First-principles data

## non-crystalline InGaZnO4 formed by cooling at 3 kelvin per picosecond, O atom (bonded to 1 In, 1 Ga and 2 Zn at 1.94 to 2.20 Å), defect-free, quenched sample 2
HSE06 on r²SCAN geometries results
remark: such values missed their lab check; a learned potential made the glass
NQCC C_Q for ¹⁷O: -1.87 MHz